First-principles data

lanthanum aluminum oxide (La3AlO) (space group Pm-3m, #221); PET-OMAD-S (machine-learned potential); longitudinal wave speed cL in a polycrystal 3.948 km/s; aggregate shear-wave velocity VS 1.991 km/s; Debye characteristic temperature from elastic data 227.0 K
Hf2Pd3Pt3 intermetallic (space group Fmmm, #69); DFT (PBEsol); longitudinal wave speed cL in a polycrystal 4.774 km/s; aggregate shear-wave velocity VS 2.593 km/s; Debye characteristic temperature from elastic data 344.4 K
Co7Ga (space group Fm-3m); PET-OMat-S (machine-learned potential); longitudinal wave speed cL in a polycrystal 5.459 km/s; aggregate shear-wave velocity VS 2.885 km/s; Debye characteristic temperature from elastic data 429.2 K
Ti2AuB2 (space group Cmmm); DFT (PBEsol); longitudinal wave speed cL in a polycrystal 6.587 km/s; aggregate shear-wave velocity VS 3.901 km/s; Debye characteristic temperature from elastic data 569.4 K